Computed values

With HSE06, we obtain for CuGa3P2Se2 (P-4m2) a calculated least direct gap of 1.63 eV. With HSE06, we obtain for Ba6NpO8 (Fm-3m) a calculated least direct gap of 2.54 eV.